Simulation summary

Task: estimate the hybrid DFT (HSE06) result for chalcopyrite AgGaS2 (I-42d) (-4.5% biaxial strain in the (001) plane, other dimensions held).
Answer: theoretical lowest direct bandgap 2.516 eV
Experimentally, unstrained AgGaS2 (I-42d) has a band gap of 2.7 eV.

Task: estimate the r2SCAN+rVV10 result for monoclinic PtSSe (C2/m, no. 12).
Answer: a-axis lattice constant 11.55 angstrom, length of lattice vector b 3.601 angstrom, unit-cell parameter c 6.245 angstrom, mass per unit volume 7.930 g/cm3, nearest-neighbor distance averaged over all atoms 2.424 angstrom and angle β between the conventional lattice vectors a and c 99.28 °

Task: estimate the r2SCAN+D3(BJ) result for tetragonal strontium thioaluminate (I422, no. 97) (-0.8% (110) biaxial strain).
Answer: average volume per atom 23 A^3/atom

Q: What does DFT (r2SCAN) give for rhombohedral Sc2PbSb (R-3m, no. 166)?
A: The lowest Γ-point phonon frequency excluding acoustic modes (imaginary reported as negative) is 88.42 1/cm.

Task: estimate the DFT (PBEsol) result for monoclinic Ba4Tl3InAs4 (Cm, no. 8).
Answer: theoretical lowest direct bandgap 1.030 eV

Q: What does rev-vdW-DF2 give for tetragonal Ag2Bi2O2SSe (P4mm, no. 99)?
A: The average electron effective mass is 0.18 m0.

Q: What does r2SCAN+SOC give for orthorhombic YTi3 (Cmcm, no. 63) (same cell size and shape as ScTi3)?
A: The density of electronic states g(E) within roughly 0.2 eV on either side of the Fermi level is 0.863 states/eV per atom.

Task: estimate the SevenNet-l3i5 (machine-learned potential) result for orthorhombic SnCSi (Imm2, no. 44).
Answer: ΔHf 0.5 eV atom⁻¹